transition-state theory on RPBE predicts that a single Co adatom on Mo(110) with Cu in a quarter of its top layer (remark: not checked against measurements; functionals disagree on its spin; the added element's arrangement is assumed; the prefactor is assumed, and may be tenfold off) has a per-path rate constant for adatom exchange with a surface atom at 25 °C of 0.39 s⁻¹, a per-path rate constant for adatom exchange with a surface atom at 100 °C of 220 s⁻¹, a per-path rate constant for adatom exchange with a surface atom at 250 °C of 330000 s⁻¹ and a per-path rate constant for adatom exchange with a surface atom at 400 °C of 2e+07 s⁻¹.